First-principles data

Crystal  Space group  Case  Functional  Remark  Result
CaCoGa4  Pmma, #51  -  GGA-PBEsol  -  calculated band gap Eg 0.0 eV
Zn3HgSe2Te2  Cm, #8  -  r2SCAN meta-GGA  -  harmonic mean of the directional hole effective masses 0.197 m_0; ΔE_mix vs. I-42m Hg2SeTe and I-42m Zn2SeTe 8.775 meV per atom
TiCo6Si6(10-11) surface  P6/mmm, #191  film thickness 10.9 Å  GGA-PBEsol  -  total magnetic moment per atom 0.0 μB/atom
Zr4NbC4  I4/m  (001) surface, 4.7 Å film  HSE06 hybrid DFT  doubtful: it includes the strain energy of another functional's geometry  surface energy per unit area 1.8 J m-2
Li2SrSnSe4  I-42m, #121  neutral Sr antisite on the Li site, supercell size: 32 atoms, reference: pure elements  optPBE-vdW  doubtful: it includes the strain energy of another functional's geometry  E_form -0.1 eV
L12 AuCu3  -  Hf dopant on a Cu site, 1/24 substitution  r2SCAN meta-GGA  -  electronic density of states near the Fermi level (within about 0.4 eV) 0.312 states/eV per atom
Cd6ZnHg3Se2Te8  Pm, #6  -  PET-MAD-S 1.6 (machine-learned potential)  -  incompressibility 41 GPa
BaSr2Au6(10-10) surface  P6/mmm, #191  film thickness 21.4 Å  PET-OMat-S (machine-learned potential)  -  surface energy per unit area 0.6 J m-2
RhPd3  Pm-3m, #221  neutral missing Pd atom, supercell of 32 atoms, under rhodium-rich conditions  r2SCAN meta-GGA  -  E_form 1.4 eV
FeVO4 (iron vanadate)  I-4m2, #119  neutral vanadium antisite on the Fe site, 24-site supercell  LDA+U  -  total magnetic moment per cell 5.001 Bohr magnetons; largest on-site spin moment 4.105 Bohr magnetons
ordered YAs0.5Sb0.5(11-20) surface  P63/mmc, #194  film thickness 10.4 Å  r2SCAN meta-GGA  -  surface energy per unit area 1.2 J m-2
Ba2Pd3AgIn4  C222, #21  Cd dopant on an In site (site 2 of 3), 1/12 substitution  BEEF-vdW  -  electronic density of states near the Fermi level (within about 0.4 eV) 0.592 states/eV per atom
La2Rh3Ge  R-3m, #166  In dopant on a Ge site, 1/4 substitution  optB88-vdW  doubtful: it includes the strain energy of another functional's geometry  energy of substitution 0.5 eV
Ti2SbTe2  R-3m, #166  -  rVV10  -  electronic density of states near the Fermi level (within about 0.2 eV) 0.742 states/eV per atom; VRH shear modulus G 21.84 GPa; VRH-averaged elastic modulus E 55.91 GPa; elastic stiffness coefficient c11 87.30 GPa; elastic stiffness coefficient c12 26.72 GPa; elastic stiffness coefficient c13 25.83 GPa
BaRhIn2(001) surface  Cmcm, #63  film thickness 16.0 Å  rMS-RPBEl  doubtful: it includes the strain energy of another functional's geometry  surface energy per unit area 0.8 J m-2
PdSe2  Pa-3  -  SevenNet-l3i5 (machine-learned potential)  -  formation enthalpy -0.2 eV per atom
ordered Hf0.625Ti0.375C  P1, #1  neutral missing Ti atom (site 1 of 3), supercell size: 48 atoms, reference: pure elements  r2SCAN meta-GGA  -  E_form 9.6 eV
Ta2CoIrGe2  Pmc21, #26  -  BLYP  -  electronic density of states near the Fermi level (within about 0.4 eV) 0.462 states/eV per atom
ScPbIO6  P312, #149  neutral H at an interstitial site, 27-site supercell  HSE06 hybrid DFT  doubtful  calculated largest eigenvalue gap in the neighborhood of the Fermi level 1.460 eV
Ta2NiS4  P-3m1, #164  isolated sheet, 2-layer  rVV10  -  cleaving energy 0.5 J m-2
MoPAs  C2/m, #12  neutral missing As atom, supercell size: 36 atoms, reference: pure elements  GGA-PBEsol  -  E_form 2.2 eV
tetragonal scheelite bismuth vanadate  I41/a, #88  Y dopant on a vanadium site, dopant: Y, 12.5%  HISS+SOC  -  calculated largest eigenvalue gap in the neighborhood of the Fermi level 3.284 eV; calculated energy gap between occupied and unoccupied states 3.284 eV
BaFeSi3(100) surface  I4mm, #107  film thickness 12.7 Å  HISS  -  calculated band gap Eg 0.0 eV
Rb2HgC4N4  I41/amd, #141  neutral C antisite on the N site, 44-site supercell  r2SCAN+rVV10  -  calculated largest eigenvalue gap in the neighborhood of the Fermi level 4.172 eV; calculated energy gap between occupied and unoccupied states 1.188 eV
GaAl5P3As3  Pm, #6  neutral missing P atom (site 2 of 3), 24-site supercell  r2SCAN meta-GGA  -  average outward displacement of the defect's nearest neighbors -0.094 Å; maximum atomic displacement in the host lattice 0.333 Å
Y2RhAl4Ge2(100) surface  I4/mmm, #139  film thickness 6.2 Å  HISS  -  calculated band gap Eg 0.0 eV
TaCoSi  F-43m, #216  Zr dopant on a Ta site, 1/8 substitution  HSE06 hybrid DFT  -  calculated largest eigenvalue gap in the neighborhood of the Fermi level 1.641 eV; calculated energy gap between occupied and unoccupied states 0.000 eV
high-temperature hexagonal barium aluminate  -  Cd dopant on an Al site, 1/12 substitution  r2SCAN meta-GGA  -  a 5.248 Å; unit cell dimension c 8.974 Å; avg. dopant–NN distance (4 neighbors) 2.092 Å; lattice volume change on a per-atom basis 2.635 %
Cr23C6  Fm-3m, #225  Cd dopant on a Cr site (4-fold site), 1/23 substitution  OFR2  -  energy of substitution 2.0 eV
ordered Cd0.75Zn0.25S  Amm2, #38  neutral missing Cd atom (site 1 of 2), supercell size: 32 atoms, reference: pure elements  r2SCAN+D3(BJ)  -  E_form 4.4 eV
TiPd5Sb  P4/mmm, #123  -  MS1  -  electronic density of states near the Fermi level (within about 0.4 eV) 0.603 states/eV per atom
Cu2SnCl6  -  Pd dopant on a Cu site in a sheet, 1/8 substitution  r2SCAN+D3(BJ)-ATM  doubtful  vacuum work function 4.9 eV